PET-OMAD-S (machine-learned potential) run on C3GeSi4 in I-42m, -0.8% axial strain in the [001] direction finished: energy relative to the unstrained cell = 0.495 meV/atom, uniaxial stress, positive in tension = -1.603 GPa
DFT (r2SCAN) run on Au2CsK2P2Rb in Pm, under biaxial strain of +2% in the (001) plane, other dimensions fixed finished: energy relative to the unstrained cell = 3.215 meV/atom, mean in-plane stress, positive in tension = 0.786 GPa
PET-OMAD-S (machine-learned potential) run on CaS3 in Aea2, -2.25% biaxial strain in the (001) plane finished: energy relative to the unstrained cell = 4.797 meV/atom, mean in-plane stress, positive in tension = -1.598 GPa
DFT (PBEsol) run on GeC (germanium carbide) in R-3m, under biaxial strain of +3% in the (10-10) plane finished: energy relative to the unstrained cell = 26.03 meV/atom, mean in-plane stress, positive in tension = 10.85 GPa
DFT (r2SCAN) run on half-Heusler TiPtGe in F-43m, +0.75% uniaxial strain along [110] finished: energy relative to the unstrained cell = 0.576 meV/atom, uniaxial stress, positive in tension = 1.411 GPa
DFT (r2SCAN) run on La2Mn2O3Te2 in I4/mmm, -0.8% biaxial strain in the (100) plane finished: energy relative to the unstrained cell = 1.048 meV/atom, mean in-plane stress, positive in tension = -1.049 GPa
r2SCAN+D3(BJ) run on BeSe (beryllium selenide) in P4/nmm, -0.5% axial strain in the [100] direction finished: energy relative to the unstrained cell = 0.189 meV/atom, uniaxial stress, positive in tension = -0.660 GPa
DFT (PBEsol) run on KAsF4 in C2, -0.75% biaxial strain in the (001) plane finished: energy relative to the unstrained cell = 0.178 meV/atom, mean in-plane stress, positive in tension = -0.223 GPa
SevenNet-l3i5 (machine-learned potential) run on β-gallium oxide in C2/m, under biaxial strain of -2% in the (001) plane finished: energy relative to the unstrained cell = 8.610 meV/atom, mean in-plane stress, positive in tension = -6.291 GPa
CHGNet 0.3.0 (machine-learned potential) run on MoO8V2 in Cmm2, under biaxial strain of +1% in the (001) plane finished: energy relative to the unstrained cell = 2.384 meV/atom, mean in-plane stress, positive in tension = 2.774 GPa
DFT (PBEsol) run on S2Se2TeZn5 in R3m, under biaxial strain of +3% in the (10-10) plane, other dimensions fixed finished: energy relative to the unstrained cell = 17.72 meV/atom, mean in-plane stress, positive in tension = 3.996 GPa
vdW-DF3-opt2 run on Ge4RuP4 in P1, -1.5% biaxial strain in the (001) plane finished: energy relative to the unstrained cell = 5.697 meV/atom, mean in-plane stress, positive in tension = -3.351 GPa
vdW-DF3-opt2 run on SrSi2-type barium disilicide, +0.5% axial strain in the [001] direction finished: energy relative to the unstrained cell = 0.107 meV/atom, uniaxial stress, positive in tension = 0.290 GPa
GFN1-xTB (tight binding) run on SiC in C2/m, -3.6% uniaxial strain along [100], other dimensions held finished: energy relative to the unstrained cell = 18.92 meV/atom, uniaxial stress, positive in tension = -14.91 GPa
rSCAN run on Al2AsSb in P-4m2, under biaxial strain of -1.2% in the (001) plane finished: energy relative to the unstrained cell = 2.497 meV/atom, mean in-plane stress, positive in tension = -1.278 GPa
PET-OMat-S+D3(BJ) (machine-learned potential) run on AuLaSe2 in Pnnm, under biaxial strain of -4.5% in the (010) plane, other dimensions fixed finished: energy relative to the unstrained cell = 33.54 meV/atom, mean in-plane stress, positive in tension = -4.840 GPa
DFT (PBEsol) run on NaLiAu2Pb2Te4 in P2, -3% uniaxial strain along [100], other dimensions held finished: energy relative to the unstrained cell = 3.620 meV/atom, uniaxial stress, positive in tension = -1.325 GPa
vdW-DF-cx run on SrTiO3 (strontium titanate) in R-3, under biaxial strain of +3% in the (10-10) plane, other dimensions fixed finished: energy relative to the unstrained cell = 19.15 meV/atom, mean in-plane stress, positive in tension = 7.278 GPa
non-SCC DFTB (tight binding) run on SiO2 (silica) in I-42d, +3% axial strain in the [110] direction finished: energy relative to the unstrained cell = 1.945 meV/atom, uniaxial stress, positive in tension = 1.492 GPa
DFT (r2SCAN) run on AsHSr in P21/m, under biaxial strain of -1.6% in the (010) plane finished: energy relative to the unstrained cell = 2.626 meV/atom, mean in-plane stress, positive in tension = -1.204 GPa
DFT (r2SCAN) run on MgSe2Zn in R-3m, under biaxial strain of -1.2% in the (10-10) plane finished: energy relative to the unstrained cell = 2.526 meV/atom, mean in-plane stress, positive in tension = -1.728 GPa
DFT (r2SCAN) run on ZnSnP2 (zinc tin phosphide) in P-4m2, under biaxial strain of +2% in the (001) plane finished: energy relative to the unstrained cell = 6.285 meV/atom, mean in-plane stress, positive in tension = 2.231 GPa
DFT (r2SCAN) run on half-Heusler AsIrTi, under biaxial strain of -0.5% in the (001) plane finished: energy relative to the unstrained cell = 0.668 meV/atom, mean in-plane stress, positive in tension = -1.150 GPa
DFT (r2SCAN) run on AlGaN2 in P4/nmm, under biaxial strain of -0.8% in the (001) plane finished: energy relative to the unstrained cell = 1.818 meV/atom, mean in-plane stress, positive in tension = -3.781 GPa
TPSSh run on CsRbGeCl4 in I4mm, +1% uniaxial strain along [110] finished: energy relative to the unstrained cell = -0.061 meV/atom, uniaxial stress, positive in tension = 0.205 GPa
DFT (PBEsol) run on Sr4Sb2O in I4mm, +1% uniaxial strain along [001] finished: energy relative to the unstrained cell = 0.419 meV/atom, uniaxial stress, positive in tension = 0.456 GPa
DFT (r2SCAN) run on CGe2Si4Sn in Cm, under biaxial strain of -3% in the (001) plane (remark: doubtful) finished: energy relative to the unstrained cell = 16.00 meV/atom
SevenNet-0 (machine-learned potential) run on Ag2GeHgS3Te in Cm, under biaxial strain of +3% in the (001) plane finished: energy relative to the unstrained cell = 3.938 meV/atom, mean in-plane stress, positive in tension = 0.802 GPa
PET-MAD-S 1.6 (machine-learned potential) run on SbSc4Te4 in C2/m, -3% strain along [001], no Poisson relaxation finished: energy relative to the unstrained cell = 6.710 meV/atom, uniaxial stress, positive in tension = -2.608 GPa
rVV10 run on I6MgPb2 in C2/m, -3% axial strain in the [010] direction finished: energy relative to the unstrained cell = 2.859 meV/atom, uniaxial stress, positive in tension = -0.791 GPa
MS2 run on hexagonal Al4C4Si, +3% axial strain in the [1-100] direction finished: energy relative to the unstrained cell = 9.840 meV/atom, uniaxial stress, positive in tension = 9.360 GPa
DFT (r2SCAN) run on F3O3Rb3W in R3, +3% [1-100]/[11-20] shear strain finished: energy relative to the unstrained cell = 0.613 meV/atom, shear stress = 0.342 GPa